Relaxed structures from a DFT study of these cases:
- MoF6 adsorbed on a full inhibitor layer of butylphosphonic acid (bound by BuPO3H2 → PC4H10O3* + ½ H2; 5.4 per nm²) on bare W(110)
- the reaction [C4H10O3P]H* + MoF6 → [C4H10O3P]MoF5* + HF at a full inhibitor layer of butylphosphonic acid (bound by BuPO3H2 → PC4H10O3* + ½ H2; 5.4 per nm²) on bare W(110)
- the reaction MoF6 → MoF5* + F* at a full inhibitor layer of butylphosphonic acid (bound by BuPO3H2 → PC4H10O3* + ½ H2; 5.4 per nm²) on bare W(110)
- MoF6 adsorbed on a full inhibitor layer of butylphosphonic acid (bound by BuPO3H2 → PC4H10O3* + ½ H2; 5.4 per nm²), less one molecule per cell, on bare W(110)
- the reaction [C4H9O3P]H* + MoF6 → [C4H9O3P]MoF5* + HF at a full inhibitor layer of butylphosphonic acid (bound by BuPO3H2 → PC4H10O3* + ½ H2; 5.4 per nm²), less one molecule per cell, on bare W(110)

They can include metastable forms and reference structures, such as a clean host or a free molecule. Learned potentials proposed many of the starting structures, and made any amorphous part.

A slab (C32F6H80MoO24P8W84, net moment 1.8 μB), relaxed in r2SCAN+rVV10 with the first 42 atoms held:
235
Lattice="12.9382 0 0 -5.9863 11.47 0 0 0 32.5" pbc="T T F"
W 3.862 0.273 6
W 11.586 0.819 6
W 6.373 1.365 6
W 1.159 1.912 6
W 8.883 2.458 6
W 3.669 3.004 6
W -1.545 3.55 6
W 6.179 4.096 6
W 0.965 4.643 6
W 8.69 5.189 6
W 3.476 5.735 6
W -1.738 6.281 6
W 5.986 6.827 6
W 0.772 7.374 6
W 8.497 7.92 6
W 3.283 8.466 6
W -1.931 9.012 6
W 5.793 9.558 6
W 0.579 10.104 6
W -4.635 10.651 6
W 3.09 11.197 6
W 0 0 8.235
W 7.724 0.546 8.235
W 2.51 1.092 8.235
W 10.235 1.639 8.235
W 5.021 2.185 8.235
W -0.193 2.731 8.235
W 7.531 3.277 8.235
W 2.317 3.823 8.235
W 10.042 4.37 8.235
W 4.828 4.916 8.235
W -0.386 5.462 8.235
W 7.338 6.008 8.235
W 2.124 6.554 8.235
W -3.09 7.101 8.235
W 4.635 7.647 8.235
W -0.579 8.193 8.235
W 7.145 8.739 8.235
W 1.931 9.285 8.235
W -3.283 9.832 8.235
W 4.441 10.378 8.235
W -0.772 10.924 8.235
W 8.488 7.903 10.446
W -1.928 9.015 10.447
W 0.574 10.1 10.448
W 3.865 0.286 10.466
W 11.591 0.836 10.465
W 6.38 1.372 10.476
W 1.152 1.909 10.467
W 8.908 2.479 10.471
W 3.666 3.009 10.472
W -1.552 3.531 10.458
W 6.184 4.104 10.478
W 0.962 4.638 10.484
W 8.693 5.18 10.49
W 3.474 5.737 10.466
W -1.729 6.267 10.47
W 5.979 6.82 10.467
W 0.78 7.393 10.467
W 3.277 8.458 10.457
W 5.784 9.556 10.474
W -4.639 10.653 10.451
W 3.092 11.199 10.475
W 7.713 0.545 12.576
W -0.402 5.438 12.58
W -3.054 7.134 12.638
W -3.295 9.812 12.571
W 4.459 10.344 12.605
W 0.02 -0.001 12.659
W 2.536 1.073 12.677
W 10.231 1.653 12.704
W 5.011 2.203 12.697
W -0.213 2.694 12.712
W 7.538 3.279 12.696
W 2.317 3.836 12.651
W 4.84 4.925 12.696
W 7.388 6 12.72
W 2.073 6.585 12.663
W 4.6 7.63 12.671
W -0.574 8.196 12.678
W 7.133 8.701 12.652
W 1.938 9.336 12.684
W -0.779 10.939 12.652
W 10.041 4.363 12.769
O 9.683 1.193 14.689
O 7.421 3.171 14.746
O 7.142 8.765 14.735
O 1.834 9.294 14.743
O 7.007 11.316 14.716
O 2.699 0.807 14.767
O 5.027 2.313 14.778
O -0.014 2.589 14.793
O 9.916 4.706 14.816
O 5.122 5.068 14.75
O 7.692 5.985 14.757
O 1.71 6.785 14.778
O -3.056 7.224 14.751
O 4.501 7.514 14.828
O -0.426 8.137 14.793
O -1.019 10.949 14.784
O 2.182 3.753 14.922
O -3.265 9.803 14.851
H -3.006 8.855 15.079
H 4.66 9.016 15.209
O 4.977 9.974 15.222
P 9.149 5.966 15.286
P 1.024 8.102 15.283
P -2.456 11.125 15.294
H 6.208 0.264 15.433
H 2.796 4.358 15.418
P 6.571 10.024 15.379
P 6.359 2.409 15.524
H 2.486 6.232 15.629
P 4.656 6.213 15.639
P 0.776 3.528 15.702
O 6.877 0.93 15.757
H 11.955 1.51 15.772
O 0.092 4.844 15.954
P 9.864 1.169 16.197
O 3.276 5.766 16.234
H 2.54 10.736 16.289
O 11.405 1.117 16.494
H -1.008 4.431 16.654
H 1.835 1.819 16.845
O 9.282 2.44 16.885
H 9.95 3.182 16.892
H 6.161 7.487 16.912
H 5.554 4.03 16.994
H -1.348 9.295 17.003
C 3.155 11.235 17.036
C 6.181 3.154 17.142
H 6.48 5.787 17.067
C 9.01 6.117 17.069
C 5.679 6.521 17.077
C 1.256 8.219 17.061
H 2.327 8.456 17.127
C 7.161 10.062 17.084
H -5.134 10.947 17.084
C -2.359 11.191 17.063
C 1.162 2.612 17.182
F -1.691 3.915 17.226
H 8.244 6.896 17.151
H 7.825 9.193 17.157
H 3.999 10.572 17.206
H 4.422 0.446 17.257
H 7.188 3.498 17.393
H 8.55 5.198 17.444
H 0.75 9.143 17.362
H 2.714 0.14 17.483
H 0.217 2.145 17.477
H -2.152 7.274 17.506
H 1.466 6.179 17.712
C -2.007 9.844 17.683
H -2.917 9.248 17.773
C -2.764 6.506 17.984
H -0.116 6.835 18.029
C 0.948 7.081 18.031
H 4.553 2.203 18.198
H 2.67 3.836 18.175
H -2.126 5.649 18.166
H 1.367 11.133 18.217
H 6.077 1.316 18.263
C 5.638 2.315 18.296
C 6.263 10.137 18.315
H 5.672 11.048 18.284
C 1.705 3.362 18.396
C 4.93 6.492 18.41
H 4.183 7.293 18.432
H 5.569 9.29 18.35
C 2.402 11.449 18.364
H 4.358 5.562 18.496
H 8.353 1.03 18.655
H 0.999 4.146 18.671
H -0.489 10.677 18.941
C -1.327 9.98 19.04
H 3.244 9.628 19.108
H -3.715 8.014 19.197
H 2.597 1.632 19.289
C -3.329 6.996 19.321
H -0.888 9.015 19.29
F 9.306 4.092 19.415
C 1.407 7.464 19.437
H 2.414 7.883 19.374
F 11.304 1.59 19.468
H 6.451 7.542 19.512
C 3.027 10.632 19.493
H -5.125 11.011 19.502
H 0.888 1.841 19.646
C 1.838 2.378 19.556
H 6.592 5.801 19.575
H 8.743 6.38 19.569
C 5.867 6.621 19.601
H 7.767 9.265 19.573
C 7.131 10.156 19.57
C 5.958 2.94 19.65
H 7.022 3.191 19.685
H 3.99 11.075 19.745
H 5.402 3.879 19.752
H 0.786 8.277 19.817
F -0.868 4.084 19.935
H -2.7 11.387 19.975
H 2.174 5.582 20.136
C -2.223 10.429 20.183
H -1.442 7.496 20.305
Mo 10.494 3.014 20.366
C 1.418 6.313 20.422
H -3.008 9.699 20.379
H 0.459 5.795 20.459
C -2.36 6.937 20.491
H 1.161 10.218 20.531
H 6.231 1.101 20.74
H -2.055 5.91 20.69
H 4.578 1.728 20.809
C 5.631 2.01 20.806
F 8.929 1.954 20.822
C 2.184 10.525 20.755
C 2.177 3 20.9
H 3.097 3.589 20.854
C 5.117 6.606 20.925
C 6.357 10.227 20.877
H 4.371 7.404 20.965
H 5.631 9.414 20.954
H 5.815 11.168 20.965
H 4.585 5.661 21.065
H -1.642 10.549 21.099
H 1.368 3.651 21.23
H 8.138 0.01 21.274
H 1.663 6.661 21.428
H -2.815 7.341 21.398
H 2.604 9.782 21.437
H 2.322 2.228 21.658
H 7.034 10.149 21.73
H 5.858 2.478 21.765
H 5.794 6.736 21.77
F 10.823 3.304 22.154

A slab (C32F5H79MoO24P8W84), relaxed in r2SCAN+rVV10 with the first 42 atoms held:
233
Lattice="12.9382 0 0 -5.9863 11.47 0 0 0 32.5" pbc="T T F"
W 3.862 0.273 6
W 11.586 0.819 6
W 6.373 1.365 6
W 1.159 1.912 6
W 8.883 2.458 6
W 3.669 3.004 6
W -1.545 3.55 6
W 6.179 4.096 6
W 0.965 4.643 6
W 8.69 5.189 6
W 3.476 5.735 6
W -1.738 6.281 6
W 5.986 6.827 6
W 0.772 7.374 6
W 8.497 7.92 6
W 3.283 8.466 6
W -1.931 9.012 6
W 5.793 9.558 6
W 0.579 10.104 6
W -4.635 10.651 6
W 3.09 11.197 6
W 0 0 8.235
W 7.724 0.546 8.235
W 2.51 1.092 8.235
W 10.235 1.639 8.235
W 5.021 2.185 8.235
W -0.193 2.731 8.235
W 7.531 3.277 8.235
W 2.317 3.823 8.235
W 10.042 4.37 8.235
W 4.828 4.916 8.235
W -0.386 5.462 8.235
W 7.338 6.008 8.235
W 2.124 6.554 8.235
W -3.09 7.101 8.235
W 4.635 7.647 8.235
W -0.579 8.193 8.235
W 7.145 8.739 8.235
W 1.931 9.285 8.235
W -3.283 9.832 8.235
W 4.441 10.378 8.235
W -0.772 10.924 8.235
W 8.49 7.904 10.44
W -1.927 9.018 10.445
W -4.64 10.653 10.449
W 3.864 0.288 10.466
W 11.585 0.83 10.474
W 6.379 1.373 10.478
W 1.149 1.908 10.464
W 8.907 2.474 10.478
W 3.664 3.011 10.475
W -1.56 3.522 10.47
W 6.184 4.102 10.476
W 0.965 4.639 10.477
W 8.695 5.176 10.487
W 3.475 5.738 10.464
W -1.726 6.269 10.459
W 5.978 6.819 10.463
W 0.782 7.397 10.461
W 3.28 8.463 10.463
W 5.782 9.558 10.474
W 0.575 10.103 10.452
W 3.094 11.206 10.485
W 7.705 0.556 12.59
W 2.308 3.845 12.649
W -0.398 5.444 12.559
W 2.073 6.586 12.645
W -3.05 7.137 12.621
W 7.135 8.693 12.636
W -3.297 9.82 12.565
W 4.464 10.352 12.637
W 2.532 1.083 12.677
W 5.013 2.206 12.703
W -0.21 2.692 12.683
W 7.552 3.277 12.696
W 4.843 4.921 12.694
W 7.396 5.99 12.708
W 4.601 7.623 12.67
W -0.574 8.193 12.667
W 1.937 9.339 12.685
W -0.788 10.941 12.653
W -5.962 11.463 12.656
W 10.212 1.638 12.783
W 10.057 4.374 12.752
O 7.465 3.188 14.749
O 5.152 5.059 14.745
O 7.72 5.959 14.737
O -3.06 7.265 14.726
O 7.146 8.727 14.724
O 7.039 11.282 14.724
O 2.693 0.829 14.774
O 5.056 2.323 14.794
O -0.063 2.555 14.804
O 1.681 6.769 14.799
O 4.49 7.494 14.835
O -0.444 8.122 14.805
O 1.824 9.278 14.76
O -3.286 9.815 14.843
O -1.035 10.95 14.8
O 9.831 1.505 14.863
O 10.018 4.759 14.874
O 2.082 3.86 14.977
H -3.032 8.857 15.058
O 4.978 9.963 15.138
H 4.645 9.009 15.167
P 9.168 5.996 15.271
P 0.998 8.107 15.296
P -2.477 11.132 15.291
H 6.225 0.248 15.391
P 6.572 9.985 15.359
P 6.413 2.389 15.496
H 2.698 4.493 15.501
H 2.416 6.301 15.534
O 6.942 0.9 15.633
P 4.644 6.182 15.634
P 0.706 3.498 15.685
H -1.058 4.738 15.747
H 12.061 1.188 15.764
O -0.083 4.849 15.835
H 2.609 10.796 16.068
O 3.263 5.724 16.195
P 9.998 1.197 16.342
O 11.544 0.951 16.563
H 1.882 1.952 16.837
C 3.168 11.177 16.917
H 5.855 4.046 17.025
H 6.5 5.808 17.037
C 8.99 6.215 17.029
H 6.09 7.487 16.953
H -1.363 9.334 17.037
C 6.323 3.072 17.144
C 5.658 6.493 17.08
H 8.277 7.046 17.078
C 1.214 8.183 17.076
H 7.836 9.168 17.132
C 7.115 9.992 17.082
H 3.957 10.453 17.097
H -5.247 10.919 17.14
C -2.421 11.199 17.065
C 1.129 2.665 17.195
H 2.266 8.483 17.172
H 4.331 0.474 17.281
O 9.583 2.323 17.305
H 7.371 3.244 17.415
H 8.475 5.336 17.42
H -2.129 7.297 17.45
H 0.642 9.057 17.4
H 2.625 0.123 17.451
H 0.236 2.093 17.457
H 1.55 6.147 17.696
H -2.957 9.242 17.743
C -2.059 9.861 17.696
C -2.755 6.533 17.918
H -2.132 5.651 18.034
H -0.093 6.684 17.96
C 0.95 7.001 18.008
H 1.33 10.829 17.982
H 4.544 2.282 18.077
F -1.325 3.806 18.057
H 5.967 1.249 18.231
C 5.626 2.287 18.249
H 2.536 3.957 18.246
C 2.299 11.292 18.183
H 5.549 9.067 18.287
C 6.187 9.956 18.291
H 5.543 10.826 18.272
H 8.074 0.861 18.428
C 1.609 3.405 18.439
C 4.918 6.373 18.413
H 4.39 5.414 18.457
H 4.134 7.136 18.47
H 0.849 4.125 18.738
H -0.592 10.693 19.013
Mo 10.366 2.868 19.132
F 9.031 4.209 19.142
H 3.225 9.585 19.079
C -1.435 9.997 19.08
F 11.536 1.373 19.214
H -3.577 8.049 19.199
H 2.643 1.719 19.251
C -3.266 7.004 19.284
C 1.325 7.384 19.438
H 2.326 7.825 19.436
H -1.01 9.032 19.353
C 2.959 10.607 19.375
C 1.814 2.371 19.547
H 8.768 6.443 19.523
H -5.267 10.879 19.52
H 0.919 1.742 19.59
C 5.916 2.872 19.63
H 6.603 5.7 19.562
C 5.85 6.494 19.61
H 6.402 7.435 19.552
H 7.68 9.131 19.601
C 7.017 10.002 19.571
H 3.903 11.108 19.586
H 6.985 3.083 19.712
H 5.401 3.833 19.723
H 0.665 8.183 19.783
H -2.869 11.389 19.948
F 9.178 1.914 20.218
H 2.103 5.524 20.189
H -1.323 7.299 20.229
C -2.375 10.448 20.188
H 0.359 5.683 20.393
C 1.305 6.228 20.419
C -2.288 6.836 20.435
H -3.15 9.706 20.377
H 1.125 10.179 20.467
F -1.676 3.576 20.636
H -2.11 5.78 20.636
C 2.126 10.575 20.646
H 6.049 1.011 20.715
H 4.431 1.709 20.708
C 5.493 1.948 20.76
C 6.191 10.068 20.847
C 2.074 2.94 20.932
H 2.955 3.587 20.949
C 5.096 6.42 20.93
H 5.456 9.261 20.887
H 5.656 11.016 20.915
H 4.592 5.456 21.044
H 4.326 7.195 20.988
H 8.015 0.105 21.066
H -1.824 10.597 21.118
H 1.217 3.517 21.279
H -2.68 7.289 21.35
H 1.46 6.578 21.442
H 2.597 9.942 21.403
H 2.246 2.135 21.649
H 5.686 2.401 21.734
H 6.831 9.979 21.727
H 5.765 6.548 21.782

A slab (C32F5H79MoO24P8W84, net moment 1.7 μB), relaxed in r2SCAN+rVV10 with the first 42 atoms held:
233
Lattice="12.9382 0 0 -5.9863 11.47 0 0 0 32.5" pbc="T T F"
W 3.862 0.273 6
W 11.586 0.819 6
W 6.373 1.365 6
W 1.159 1.912 6
W 8.883 2.458 6
W 3.669 3.004 6
W -1.545 3.55 6
W 6.179 4.096 6
W 0.965 4.643 6
W 8.69 5.189 6
W 3.476 5.735 6
W -1.738 6.281 6
W 5.986 6.827 6
W 0.772 7.374 6
W 8.497 7.92 6
W 3.283 8.466 6
W -1.931 9.012 6
W 5.793 9.558 6
W 0.579 10.104 6
W -4.635 10.651 6
W 3.09 11.197 6
W 0 0 8.235
W 7.724 0.546 8.235
W 2.51 1.092 8.235
W 10.235 1.639 8.235
W 5.021 2.185 8.235
W -0.193 2.731 8.235
W 7.531 3.277 8.235
W 2.317 3.823 8.235
W 10.042 4.37 8.235
W 4.828 4.916 8.235
W -0.386 5.462 8.235
W 7.338 6.008 8.235
W 2.124 6.554 8.235
W -3.09 7.101 8.235
W 4.635 7.647 8.235
W -0.579 8.193 8.235
W 7.145 8.739 8.235
W 1.931 9.285 8.235
W -3.283 9.832 8.235
W 4.441 10.378 8.235
W -0.772 10.924 8.235
W 8.49 7.902 10.437
W -1.924 9.014 10.442
W -4.639 10.653 10.447
W 3.865 0.286 10.462
W 11.587 0.831 10.475
W 6.38 1.374 10.479
W 1.15 1.907 10.467
W 8.907 2.47 10.48
W 3.663 3.011 10.471
W -1.556 3.52 10.468
W 6.18 4.104 10.467
W 0.963 4.639 10.479
W 8.694 5.177 10.48
W 3.472 5.74 10.463
W -1.726 6.266 10.461
W 5.974 6.821 10.46
W 0.783 7.396 10.464
W 3.278 8.463 10.466
W 5.783 9.559 10.473
W 0.579 10.105 10.456
W 3.095 11.208 10.493
W 7.692 0.56 12.624
W 2.318 3.838 12.645
W -0.4 5.444 12.561
W -3.053 7.135 12.62
W 7.136 8.694 12.63
W -3.294 9.812 12.563
W 4.471 10.354 12.64
W -0.792 10.93 12.643
W 2.542 1.074 12.675
W 5.013 2.204 12.688
W -0.199 2.694 12.699
W 7.549 3.292 12.67
W 4.841 4.92 12.694
W 7.382 5.997 12.699
W 2.074 6.58 12.662
W 4.601 7.62 12.67
W -0.575 8.192 12.675
W 1.937 9.334 12.689
W -5.953 11.464 12.656
W 10.223 1.646 12.799
W 10.048 4.377 12.763
O 7.484 3.223 14.714
O 5.117 5.031 14.749
O 7.678 5.984 14.721
O -3.076 7.241 14.723
O 7.149 8.723 14.71
O -5.867 11.27 14.71
O 2.717 0.81 14.769
O 9.897 1.542 14.841
O 5.09 2.292 14.792
O 0.003 2.584 14.812
O 9.929 4.73 14.805
O 1.681 6.755 14.793
O 4.514 7.487 14.843
O -0.44 8.118 14.801
O 1.824 9.269 14.754
O -3.272 9.799 14.83
O -1.018 10.933 14.791
O 2.175 3.79 14.961
H -3.03 8.841 15.054
O 4.99 9.972 15.115
H 4.651 9.025 15.165
H 6.337 0.189 15.261
O 7.082 0.849 15.317
P 9.132 5.976 15.255
P 1.008 8.085 15.292
P -2.457 11.111 15.289
P 6.481 2.333 15.42
P 6.584 9.983 15.352
H 2.775 4.423 15.468
H 2.474 6.241 15.613
P 4.657 6.176 15.639
H 12.121 1.24 15.741
P 0.844 3.404 15.751
H 2.682 10.837 16.047
O 0.167 4.752 16.131
O 3.265 5.743 16.221
P 10.069 1.251 16.336
O 11.609 0.941 16.521
H 2.062 1.795 16.826
H -0.486 4.581 16.875
C 3.228 11.231 16.899
H 6.133 3.926 17.031
H 6.52 5.752 17
C 8.978 6.154 17.019
H 6.105 7.433 16.993
H -1.362 9.263 16.953
C 6.483 2.896 17.113
C 5.678 6.432 17.084
H 8.242 6.96 17.103
C 1.238 8.187 17.075
H 2.299 8.459 17.149
H 7.832 9.128 17.111
C 7.128 9.967 17.073
H 4.018 10.511 17.095
H -5.216 10.882 17.134
C -2.401 11.142 17.062
C 1.298 2.482 17.197
H 4.341 0.421 17.302
O 9.694 2.39 17.266
H 7.55 2.948 17.36
H 8.509 5.247 17.41
H -2.146 7.262 17.389
H 0.698 9.086 17.387
H 2.643 0.038 17.466
H 0.415 1.895 17.465
C -2.032 9.784 17.645
H 1.499 6.144 17.705
H -2.937 9.178 17.702
C -2.754 6.499 17.88
H 1.365 10.926 17.936
H -2.128 5.623 17.993
H -0.106 6.765 18.019
C 0.954 7.029 18.03
H 4.642 2.286 18.069
F -1.146 3.92 18.09
H 5.954 1.111 18.199
C 5.722 2.179 18.22
H 2.681 3.812 18.235
C 2.35 11.348 18.156
H 5.54 9.072 18.273
C 6.206 9.942 18.286
H 5.591 10.834 18.282
H 8.171 0.917 18.436
C 1.764 3.245 18.438
C 4.961 6.258 18.423
H 4.483 5.272 18.462
H 4.142 6.981 18.504
H 0.996 3.959 18.729
H -0.492 10.525 18.929
H 3.207 9.586 19.018
C -1.366 9.87 19.011
F 11.776 1.415 19.172
Mo 10.531 2.861 19.19
F 9.185 4.196 19.194
H -3.528 8.02 19.192
H 2.867 1.647 19.339
C -3.234 6.969 19.259
H -0.979 8.881 19.252
C 2.977 10.611 19.335
H 2.392 7.803 19.428
H 6.705 5.665 19.53
H 8.796 6.42 19.507
C 1.386 7.375 19.454
H 6.405 7.385 19.546
H -5.22 10.806 19.524
H 1.127 1.563 19.586
C 1.981 2.246 19.573
C 6.115 2.73 19.59
H 7.205 2.789 19.649
C 5.908 6.413 19.604
H 7.675 9.056 19.588
C 7.039 9.947 19.564
H 3.936 11.079 19.558
H 5.75 3.757 19.674
H 0.751 8.167 19.855
H -2.671 11.333 19.96
H 2.168 5.475 20.092
H -1.277 7.225 20.192
C -2.247 10.348 20.154
F 9.35 1.846 20.255
H -3.073 9.66 20.335
H 0.435 5.639 20.364
C 1.386 6.176 20.384
C -2.244 6.764 20.394
H 1.135 10.211 20.423
H -2.071 5.702 20.57
C 2.143 10.589 20.604
H 5.964 0.874 20.685
C 5.593 1.897 20.749
F -1.499 3.517 20.742
H 4.505 1.858 20.767
C 6.206 10.029 20.835
C 5.19 6.281 20.939
H 5.455 9.235 20.869
H 5.69 10.988 20.898
H 8.052 0.12 21.025
C 2.114 2.87 20.952
H 2.946 3.576 21.006
H 4.731 5.295 21.046
H 4.392 7.022 21.031
H -1.668 10.42 21.077
H 1.196 3.395 21.22
H -2.623 7.197 21.323
H 1.58 6.473 21.416
H 2.602 9.945 21.358
H 2.289 2.099 21.706
H 5.928 2.308 21.703
H 6.836 9.927 21.72
H 5.876 6.421 21.775

A slab (C28F6H70MoO21P7W84), relaxed in r2SCAN+rVV10 with the first 42 atoms held:
217
Lattice="12.9382 0 0 -5.9863 11.47 0 0 0 30" pbc="T T F"
W 3.862 0.273 6
W 11.586 0.819 6
W 6.373 1.365 6
W 1.159 1.912 6
W 8.883 2.458 6
W 3.669 3.004 6
W -1.545 3.55 6
W 6.179 4.096 6
W 0.965 4.643 6
W 8.69 5.189 6
W 3.476 5.735 6
W -1.738 6.281 6
W 5.986 6.827 6
W 0.772 7.374 6
W 8.497 7.92 6
W 3.283 8.466 6
W -1.931 9.012 6
W 5.793 9.558 6
W 0.579 10.104 6
W -4.635 10.651 6
W 3.09 11.197 6
W 0 0 8.235
W 7.724 0.546 8.235
W 2.51 1.092 8.235
W 10.235 1.639 8.235
W 5.021 2.185 8.235
W -0.193 2.731 8.235
W 7.531 3.277 8.235
W 2.317 3.823 8.235
W 10.042 4.37 8.235
W 4.828 4.916 8.235
W -0.386 5.462 8.235
W 7.338 6.008 8.235
W 2.124 6.554 8.235
W -3.09 7.101 8.235
W 4.635 7.647 8.235
W -0.579 8.193 8.235
W 7.145 8.739 8.235
W 1.931 9.285 8.235
W -3.283 9.832 8.235
W 4.441 10.378 8.235
W -0.772 10.924 8.235
W -1.544 3.543 10.441
W 8.489 7.905 10.449
W -1.933 9.017 10.449
W 3.864 0.281 10.466
W 11.587 0.826 10.472
W 6.377 1.367 10.48
W 1.149 1.909 10.47
W 8.898 2.457 10.463
W 3.663 3.012 10.471
W 6.184 4.101 10.47
W 0.965 4.641 10.476
W 8.693 5.184 10.475
W 3.48 5.742 10.474
W -1.727 6.278 10.454
W 5.978 6.822 10.479
W 0.787 7.398 10.463
W 3.286 8.464 10.478
W 5.784 9.554 10.489
W 0.576 10.108 10.469
W -4.646 10.652 10.461
W 3.083 11.183 10.469
W 10.242 1.638 12.587
W 2.32 3.837 12.641
W -0.399 5.445 12.552
W -3.052 7.118 12.635
W -3.306 9.811 12.586
W 0.012 0.015 12.692
W 7.716 0.563 12.659
W 2.538 1.065 12.663
W 5.026 2.189 12.667
W -0.209 2.714 12.716
W 7.559 3.283 12.672
W 10.059 4.356 12.663
W 4.836 4.915 12.714
W 7.382 5.995 12.691
W 2.071 6.586 12.665
W 4.615 7.616 12.713
W -0.584 8.191 12.667
W 7.127 8.71 12.674
W 1.943 9.34 12.697
W 4.45 10.37 12.669
W -0.794 10.923 12.659
O 7.47 3.245 14.743
O 2.739 0.852 14.783
O 5.145 2.191 14.785
O -0.083 2.65 14.829
O 4.927 4.978 14.784
O 7.66 5.971 14.79
O -3.033 7.144 14.764
O -0.468 8.144 14.761
O 7.061 8.8 14.762
O 1.824 9.3 14.792
O 6.967 11.346 14.759
O 2.28 3.653 14.935
O 9.891 4.644 14.927
O 1.664 6.784 14.852
O 4.602 7.471 14.889
O -3.275 9.832 14.903
O -1.007 10.939 14.882
O 7.288 0.802 15.109
H 2.888 2.896 15.083
H -2.925 8.928 15.111
O 4.854 10.075 15.116
H 6.651 0.059 15.228
H 4.494 9.155 15.226
P 9.082 5.991 15.326
P 0.969 8.138 15.289
P -2.443 11.151 15.339
P 6.551 2.226 15.376
H 0.854 5.664 15.365
P 6.456 10.061 15.372
H 9.687 3.828 15.482
P 0.831 3.477 15.676
P 4.691 6.168 15.707
O 0.33 4.93 15.843
H 2.611 6.269 15.91
F 9.415 2.61 16.461
O 3.359 5.997 16.521
H 6.62 5.412 16.769
F 11.529 1.078 16.967
C 5.894 6.176 17.039
H 6.42 7.132 16.982
H 2.124 2.151 17.059
C 6.408 2.551 17.132
C 9.143 6.053 17.103
C 0.926 8.176 17.081
C 6.847 10.049 17.127
C -2.646 11.354 17.107
H 2.271 0.101 17.187
H 5.458 3.089 17.233
H 7.699 9.365 17.219
H 3.849 0.828 17.335
C 1.242 2.764 17.255
H -1.655 5.78 17.284
H -2.174 7.453 17.347
H -0.038 8.623 17.338
H 2.099 9.975 17.269
H -5.727 11.06 17.32
H 7.21 3.255 17.368
H 8.389 6.771 17.431
H 0.89 7.146 17.448
H 0.436 2.085 17.531
H 8.84 5.075 17.492
H 3.023 8.505 17.493
F -1.453 3.665 17.66
C -2.431 6.439 17.672
C 2.062 8.98 17.72
H 5.766 0.606 17.874
H -2.82 9.368 17.943
H 7.475 0.928 18.048
H 2.29 4.492 18.039
H 4.904 10.361 18.011
C 6.49 1.389 18.117
Mo 10.434 2.134 18.075
H 5.45 8.691 18.091
H -1.222 10.079 18.138
C 5.781 9.732 18.171
C -2.292 10.305 18.151
C 1.532 3.774 18.365
C 5.348 5.92 18.443
F 9.434 0.564 18.474
H 4.845 4.946 18.473
H 0.618 4.334 18.567
H 4.576 6.654 18.688
F 9.203 3.193 19.056
H 7.235 5.238 19.237
C -2.48 6.354 19.193
C 1.892 9.108 19.232
H 2.916 2.511 19.417
H 0.873 9.459 19.441
C 6.263 1.898 19.539
H 10.134 5.35 19.477
H -0.402 5.92 19.536
C 6.447 5.953 19.499
H 6.919 6.944 19.494
H -0.769 7.644 19.541
C -2.696 10.834 19.528
H -3.756 11.109 19.498
F 11.54 1.808 19.575
H 5.226 2.245 19.641
C 1.997 3.071 19.634
H -3.252 7.041 19.565
H 1.589 6.979 19.608
H 2.557 9.897 19.587
C 6.353 9.989 19.563
H 6.685 11.032 19.608
H 3.836 0.296 19.712
H 6.899 2.774 19.692
H 7.248 9.367 19.705
C -1.143 6.662 19.839
H 1.244 2.333 19.932
H 3.219 7.552 19.929
C 2.164 7.821 19.996
H 7.638 0.576 20.542
H 2.978 4.81 20.479
H 0.002 11.425 20.476
C 6.586 0.861 20.603
H -3.038 8.952 20.55
H 4.506 10.41 20.593
H 4.99 8.709 20.662
H -1.402 9.576 20.738
C 5.36 9.736 20.684
C -2.453 9.866 20.673
C 2.248 4.051 20.77
H 5.505 4.628 20.929
C 5.924 5.637 20.893
H -1.203 6.646 20.93
H 1.326 4.568 21.045
H 1.919 7.924 21.056
H 5.136 6.333 21.19
H 6.394 1.248 21.605
H 6.72 5.694 21.638
H -2.732 10.315 21.627
H 2.626 3.547 21.661
H 5.815 9.905 21.662
